formula, space group, functional, result
OsSbSe, P2₁/c, r2SCAN meta-GGA, electron effective mass for density of states calculations 2.3 m_e; NC (300 K) 8.8e+19 cm^-3; energy separation to the next conduction band 0.20 eV; hole effective mass 1.0 m_e; hole density-of-states effective mass 4.4 m_e; VB effective density of states at 300 K 2.3e+20 cm^-3
CdPdH₂F₈, C2/m, r²SCAN+rVV10, average QTAIM charge of Cd 1.54 e; average QTAIM charge of Pd 1.89 e; average QTAIM charge of H 0.75 e; average QTAIM charge of F -0.62 e
La2MgRh3Ge4, P-4m2, r2SCAN meta-GGA, ε1 at 633 nm -3.4; Im(ε) at 633 nm 11
Rb₂BaCd₂Se₄, C2/m, r²SCAN+rVV10, average QTAIM charge of Rb 0.81 e; average QTAIM charge of Ba 1.41 e; average QTAIM charge of Cd 0.70 e; average QTAIM charge of Se -1.11 e